{"formula": "Pd2As3N", "sg": "P21", "xc": "SCAN", "density of states N(E) averaged over approximately E_F ± 0.4 eV [states/eV per atom]": 0.284}